Simulation summary

Task: estimate the hybrid DFT (HSE06) result for Au on Si's site in diamond cubic Si (space group Fd-3m) (net spin 2 μB at charge +1 and 1 μB at charge 0) (remark: the spin is unsure; such values missed their lab check).
Answer: emission width at 0 K (electron capture at charge +1) 0.04 eV

Task: estimate the DFT (r2SCAN) result for C on O's site in alpha-quartz SiO2 (space group P3221) (net spin 2 μB at charge 0 and 1 μB at charge -1) (remark: such values missed their lab check).
Answer: emission width at 0 K (electron capture at charge 0) 0.67 eV and emission width at 0 K (hole capture at charge -1) 0.67 eV